First-principles data

Calculations on ordered AlAs0.75P0.25 (space group P-43m) with B3LYP yield a calculated band gap E_g of 2.94 eV.